Task: estimate the PBE result for the (112̄0) facet of Ge₄Si₃C [#156] (7.6 Å film).
Answer: mean distance to the nearest neighbour 2.225 Å, distance between the film's outermost nuclei 6.638 Å and shortest distance between two atoms 1.888 Å

Q: What does r²SCAN give for the (001) facet of WAg₄O₄ [#139] (7.3 Å film)?
A: The mean distance to the nearest neighbour is 2.109 Å, the distance between the film's outermost nuclei is 5.104 Å and the shortest distance between two atoms is 1.878 Å.